amorphous HfO<sub>2</sub> with 6.7×10¹⁴ OH/cm², reaction CoCp(CO)2 → Co(CO)2* + C5H5* (CoCp(CO)2 = dicarbonyl(cyclopentadienyl)cobalt), A = 1.19 nm², P = 10 Pa by transition-state theory on HSE06-D3(BJ)//r2SCAN+rVV10 (remark: r2SCAN+rVV10 missed its lab check on sticking probabilities; a lower path may exist; one patch of a glass that a learned potential made; the product can fall back, so it assumes a further step that takes 1 s; the saddle may be that of another motion; with estimated vibrations) -> common logarithm of the net per-site reaction rate in s⁻¹ at 150 °C, competition from other reactions ignored -16.7, common logarithm of the net per-site reaction rate in s⁻¹ at 250 °C, competition from other reactions ignored -16.1, common logarithm of the net per-site reaction rate in s⁻¹ at 350 °C, competition from other reactions ignored -15.7, common logarithm of the net per-site reaction rate in s⁻¹ at 450 °C, competition from other reactions ignored -15.4